Computed values

Sr2Cu(AsO4)2 (C2/m) was studied in r2SCAN+U, where its compression modulus equals 64 GPa.

Mn11Fe2Co25 (P-1) was studied in DFT (r2SCAN), where its compression modulus equals 170 GPa.

InTa3Si6N12 (P-62m) was studied in r2SCAN+rVV10, where its compression modulus equals 118 GPa.

Sc7Ge2B10Bi (P3m1) was studied in DFT (r2SCAN), where its compression modulus equals 124 GPa.

Within DFT (r2SCAN), Ni₂Cu₂Zn₃Sn (Pn3̄m, cubic) is found to have a compression modulus of 143 GPa.

Within DFT (r2SCAN), Ni₅Sb₄O₁₅ (P3̄, trigonal) is found to have a compression modulus of 172 GPa.

SrScRh₃Sn₂ (P4/nmm, tetragonal) was studied in r2SCAN+rVV10, where its compression modulus equals 86 GPa.

Within DFT (r2SCAN), MgFeSi₂N₄ (P2₁, monoclinic) is found to have a compression modulus of 195 GPa.